Simulation summary

cubic AlIr2Ti (Fm-3m, cubic) was studied in TM, where its density of states within about 0.2 eV of the Fermi level equals 1.208 states/eV per atom and its mean Fermi velocity equals 2.066 10⁵ m/s. Within HSEsol, VNi3Se4 (P-42m) is found to have a density of states within about 0.2 eV of the Fermi level of 0.686 states/eV per atom. NdNi4Cu (Cmmm) (-0.75% biaxial strain in the (001) plane) was studied in GGA-PBEsol (remark: doubtful: the run may have ended in a false, metastable or unconverged electronic or spin state), where its density of states within about 0.2 eV of the Fermi level equals 2.324 states/eV per atom, its spin polarisation near the Fermi level equals 76.04 % and its energy relative to the unstrained cell equals 0.172 meV/atom. orthorhombic Ir3FeTa2 (Cmmm, orthorhombic) was studied in TM, where its density of states within about 0.2 eV of the Fermi level equals 0.440 states/eV per atom. Within r²SCAN+rVV10, monoclinic Bi3PtNi (P21/m, monoclinic) (at 6 GPa) is found to have a density of states within about 0.2 eV of the Fermi level of 0.424 states/eV per atom. monoclinic Hf3Mn2Si4 (C2/m, monoclinic) (+0.75% biaxial strain in the (001) plane) was studied in GGA-PBEsol, where its density of states within about 0.2 eV of the Fermi level equals 0.557 states/eV per atom, its energy relative to the unstrained cell equals 1.795 meV/atom and its mean in-plane stress, positive in tension equals 2.600 GPa. tetragonal InZnPt2Mg2 (P-4m2, tetragonal) (at 8 GPa) was studied in r²SCAN, where its density of states within about 0.2 eV of the Fermi level equals 0.384 states/eV per atom. cubic calcium titanium sulfide (Pm-3m, cubic) was studied in LDA, where its density of states within about 0.2 eV of the Fermi level equals 0.317 states/eV per atom, its shear modulus (Hill average) equals 31.91 GPa, its Young's modulus (Hill average) equals 85.30 GPa, its elastic constant C11 equals 147.8 GPa, its elastic constant C12 equals 56.64 GPa and its elastic constant C44 equals 25.04 GPa. Within rMS-RPBEl, trigonal Sn2NiPd2Au (P3m1, trigonal) is found to have a density of states within about 0.2 eV of the Fermi level of 0.372 states/eV per atom. orthorhombic Ir2C (Pnnm, orthorhombic) (on the lattice of Co2C) was studied in r²SCAN, where its density of states within about 0.2 eV of the Fermi level equals 0.294 states/eV per atom. Within optPBE-vdW, tetragonal Co3Nb (I4/mmm, tetragonal) (at 6 GPa) is found to have a density of states within about 0.2 eV of the Fermi level of 1.130 states/eV per atom, a mean Fermi velocity of 2.414 10⁵ m/s, a spin polarisation near the Fermi level of -9.91 %, a largest spin moment on one atom of 0.771 μB, a magnetocrystalline anisotropy (positive for an easy axis) of 0.027 meV/atom and a magnetocrystalline anisotropy per volume (positive for an easy axis) of 0.385 MJ/m³. trigonal Ga2Al2N3As (P3m1, trigonal) (-1.2% uniaxial strain along [0001]) was studied in HSE, where its density of states within about 0.2 eV of the Fermi level equals 0.039 states/eV per atom. trigonal FeCr2 (P-3m1, trigonal) was studied in PBEsol+SOC, where its density of states within about 0.2 eV of the Fermi level equals 1.081 states/eV per atom, its largest spin moment on one atom equals 1.728 μB, its largest orbital moment on one atom, in size equals 0.037 μB and its energy relative to the Fmmm structure equals 52.43 meV/atom. Within r²SCAN, rhombohedral ordered LuAs0.5Sb0.5 (R-3m, rhombohedral) is found to have a density of states within about 0.2 eV of the Fermi level of 0.116 states/eV per atom. Within LDA, orthorhombic PtRh2Sr2 (Immm, orthorhombic) (on the lattice of Sr2Rh2Ni) is found to have a density of states within about 0.2 eV of the Fermi level of 0.877 states/eV per atom. Within SCAN, trigonal CrMnHfO6 (P312, trigonal) is found to have a density of states within about 0.2 eV of the Fermi level of 0.347 states/eV per atom, a spin polarisation near the Fermi level of 100 % and a largest spin moment on one atom of 2.708 μB. tetragonal Ag4Au3Si (P4/mmm, tetragonal) (at 9 GPa) was studied in GGA-PBEsol, where its density of states within about 0.2 eV of the Fermi level equals 0.277 states/eV per atom. Ta8Sn (I4/mmm) was studied in r²SCAN, where its density of states within about 0.2 eV of the Fermi level equals 0.958 states/eV per atom. orthorhombic PdRuVSi3 (Pmm2, orthorhombic) was studied in OFR2, where its density of states within about 0.2 eV of the Fermi level equals 0.472 states/eV per atom. tetragonal Ir6CrV (P4/mmm, tetragonal) was studied in WC, where its density of states within about 0.2 eV of the Fermi level equals 0.745 states/eV per atom, its spin polarisation near the Fermi level equals 37.28 % and its largest spin moment on one atom equals 1.585 μB. Within TPSS, tetragonal Pt2CoSc3 (P4/mmm, tetragonal) is found to have a density of states within about 0.2 eV of the Fermi level of 0.510 states/eV per atom, a spin polarisation near the Fermi level of 5.61 % and a largest spin moment on one atom of 1.123 μB. Within GGA-PBEsol, TaTiNi2 (P4/mmm) is found to have a density of states within about 0.2 eV of the Fermi level of 1.350 states/eV per atom and a mean Fermi velocity of 3.014 10⁵ m/s. Within GGA-PBEsol, Sc2FeGa4Sn2 (I4/mmm) (+0.75% biaxial strain in the (001) plane) (remark: doubtful) is found to have a density of states within about 0.2 eV of the Fermi level of 0.266 states/eV per atom. hexagonal CuAu2Y3Mg3 (P-62m, hexagonal) (+2.4% biaxial strain in the (11-20) plane, other dimensions held) was studied in BEEF-vdW, where its density of states within about 0.2 eV of the Fermi level equals 0.802 states/eV per atom. β1-Cu3Al (Fm-3m) (-0.5% uniaxial strain along [111]) was studied in LDA, where its density of states within about 0.2 eV of the Fermi level equals 0.257 states/eV per atom, its mean Fermi velocity equals 12.01 10⁵ m/s, its energy relative to the unstrained cell equals 0.304 meV/atom and its uniaxial stress, positive in tension equals -1.524 GPa. Within rev-vdW-DF2, PtCuAl (Imma) (at 2.5 GPa) is found to have a density of states within about 0.2 eV of the Fermi level of 0.377 states/eV per atom. tetragonal Pt2CaGeSi (P4/nmm, tetragonal) was studied in MS1, where its density of states within about 0.2 eV of the Fermi level equals 0.440 states/eV per atom. La2NiCu (Fm-3m) was studied in vdW-DF2, where its density of states within about 0.2 eV of the Fermi level equals 1.013 states/eV per atom and its mean Fermi velocity equals 3.552 10⁵ m/s. delta-Al3Pd2 was studied in TM, where its density of states within about 0.2 eV of the Fermi level equals 0.236 states/eV per atom. 6R-tantalum disulphide (-3% biaxial strain in the (0001) plane) was studied in LDA, where its density of states within about 0.2 eV of the Fermi level equals 0.540 states/eV per atom. Within GGA-PBEsol, orthorhombic FeCrH (Pmma, orthorhombic) is found to have a density of states within about 0.2 eV of the Fermi level of 0.775 states/eV per atom, a shear modulus (Hill average) of 187.0 GPa, a Young's modulus (Hill average) of 461.3 GPa, a Poisson's ratio (Hill average) of 0.234, a longitudinal speed of sound in a polycrystal of 8.247 km/s and a transverse speed of sound in a polycrystal of 4.862 km/s. Within LDA, Hf5Fe4Ge (P4/mmm) is found to have a density of states within about 0.2 eV of the Fermi level of 0.521 states/eV per atom.